Calculated properties

| formula | symmetry | system | method | remark | result |
|---|---|---|---|---|---|
| a-Ga-Zn-O (cation ratio Ga:Zn = 2:1) | - | Ga atom (with a share of the trapped electrons; neighbours O at 1.88 and 2.14 Å; H at 1.61 Å; nearest metal Zn at 2.46 Å; 1.19 Å from the defect) at an O vacancy with one H 2.2 Å away (charge -1; as H on metal; the missing O was bonded to 2 Ga and 1 Zn; the metals nearest to the vacant site are Ga at 1.2 Å, Zn at 1.9 Å, Ga at 2.4 Å, Ga at 2.7 Å and Zn at 3.1 Å) | HSE06 on r2SCAN geometries | such values missed their lab check; a learned potential made the glass; metals trap two of the electrons; the sign means little, as η is near 1 | NQCC C_Q for Ga-71 -42.9 MHz; quadrupolar asymmetry parameter η$_Q$ 0.88 |
| a-In-Zn-O (cation ratio In:Zn = 1:5) | - | O atom (bonded to 4 Zn; 3.05 Å from the defect) at an O vacancy (charge +2; the missing O was bonded to 4 Zn; nearest metals Zn at 2.2 Å, Zn at 2.2 Å, Zn at 2.3 Å, Zn at 2.6 Å and In at 2.9 Å) | r2SCAN meta-GGA | such values missed their lab check; a learned potential made the glass | ¹⁷O C_Q 4.31 MHz; quadrupolar asymmetry parameter η$_Q$ 0.21 |
| cubic gallium phosphide | - | Te–H defect pair (Te$_\text{P}$–H$_\text{i}$), charge +1, spin 1/2, about Cs symmetry, nucleus: P with 4 Ga at 2.36 Å, 2.36 Å from the atom with the most spin | r2SCAN on HSE06 geometries | this charge is never the stable one | spin-up minus spin-down electron count in the atom's Voronoi cell 0.041 electrons |
| hydroxylated monoclinic ZrO$_2$(001), with 7.5 bridging OH per nm², after replacing 1.9 OH per nm² by Br | - | reaction OH(surface) + HBr(g) → Br(surface) + H2O(g), 1.07 nm² cell | (RPA+rSE)@PBEsol//r2SCAN+rVV10 | not checked against measurements; rSE may overbind here | average ΔE of reaction over the coverage range from zero to the present coverage 0.06 eV |
| splitting of surface-bound CH$_2$CHCHC into surface-bound CHCHCHC and one hydrogen adatom on the silicon/titanium-terminated (131) face of C54 TiSi$_2$ (a-axis shortest, c-axis longest) | - | - | harmonic transition-state theory on rev-vdW-DF2 | this method missed its lab check on barriers; the barrier may be far too high, as the path may not begin at the reactant's lowest pose | log₁₀ of the forward rate constant k$_f$ (s⁻¹) at 200 °C 2.4; log₁₀ of the forward rate constant k$_f$ (s⁻¹) at 300 °C 4.2; log₁₀ of the forward rate constant k$_f$ (s⁻¹) at 400 °C 5.5; log10 of the reverse rate coefficient in s⁻¹ per surface site at 300 °C, for unit coverages of the reacting species 3.2 |
| a-In-Ga-O (cation ratio In:Ga = 1:5) | - | Ga atom (bonded to 4 O; 3.30 Å from the defect) at an O vacancy (charge +2; the missing O was bonded to 1 In and 2 Ga; nearest metals Ga at 1.9 Å, In at 2.2 Å, Ga at 2.3 Å, Ga at 3.2 Å and Ga at 3.3 Å) | r2SCAN meta-GGA | such values missed their lab check; a learned potential made the glass | NQCC C_Q for Ga-71 11.4 MHz; quadrupolar asymmetry parameter η$_Q$ 0.53 |
| gaseous AlCl3 | - | name: aluminium trichloride | binary-encounter-Bethe (BEB) theory on G0W0 levels//ωB97X-D3(BJ) | not checked against measurements | electron ionization (EI) cross-section peak energy 68 eV |
| wurtzite AlN | P63mc | Hg on Al's site, charge +1, spin 1, about Cs symmetry, nucleus: Al with 4 N at 1.88 to 1.90 Å, 1.9 Å from the atom with the most spin | DD-PBE0 on HSE06 geometries | - | ²⁷Al C$_Q$ 4.43 MHz; spin-up minus spin-down electron count in the atom's Voronoi cell -0.001 electrons |